Ni$_{3}$PtFeMn in Pmmm, SL with (m, n) = (1, 1)
functional: DFT (PBEsol)
net magnetic moment: 1.34 μB per atom

CoFeRu$_{4}$Sc$_{6}$ in P4/mmm, SL with (m, n) = (2, 2)
functional: DFT (PBEsol)
net magnetic moment: 0.12 μB per atom

Mn2SSe2, sheet
functional: HSE12s
net magnetic moment: 1.60 μB per atom

MnFeIr4Co2 in Pmmm, 2 + 2 superlattice
functional: r2SCAN+rVV10
remark: not the ground state; doubtful
net magnetic moment: 1.02 μB per atom

Pt$_{2}$Ni$_{3}$Co$_{3}$ in Pmmn, SL with (m, n) = (2, 2)
functional: DFT-LDA
net magnetic moment: 0.93 μB per atom

BiGd$_{4}$SbO$_{4}$ in Pmmn, SL with (m, n) = (2, 2)
functional: DFT (PBEsol)
net magnetic moment: 2.78 μB per atom

SnGaCr$_{2}$V$_{2}$C$_{2}$ in P$\bar{3}$m1, SL with (m, n) = (2, 2)
functional: MS-B86bl
net magnetic moment: 0.23 μB per atom

Co$_{2}$FeMnGe$_{2}$ in P2$_{1}$/c, SL with (m, n) = (2, 2)
functional: DFT (r2SCAN)
net magnetic moment: 1.21 μB per atom

RhMnAu$_{2}$S$_{4}$ in P2, SL with (m, n) = (1, 1)
functional: AM05
net magnetic moment: 0.25 μB per atom

GaLiCo$_{4}$Ge$_{2}$ in P4/nmm, SL with (m, n) = (2, 2)
functional: PBEsol+SOC
net magnetic moment: 0.05 μB per atom

ZnAuPtNi in P4/mmm, SL with (m, n) = (1, 1)
functional: AM05
net magnetic moment: 0.08 μB per atom

MnCo6Pt in Pmm2
functional: DFT (PBEsol)
remark: doubtful
net magnetic moment: 0.87 μB per atom

Nb4Ru2Co3Pt3 in R-3m, 2 + 2 superlattice
functional: TASK
net magnetic moment: 0.65 μB per atom

ZnCo$_{4}$Fe$_{2}$Si in P4/mmm, SL with (m, n) = (1, 1)
functional: hybrid DFT (HSE06)
net magnetic moment: 1.35 μB per atom

FeSrO$_{2}$ in Cmcm
functional: AM05+U
net magnetic moment: 1.00 μB per atom

Rh$_{3}$Ir$_{3}$Pu$_{2}$B$_{4}$ in P6/mmm, SL with (m, n) = (1, 1)
functional: PBEsol+SOC
remark: doubtful: differences from other cells or methods may come from unequal k-meshes, smearings or other settings
net magnetic moment: 0.80 μB per atom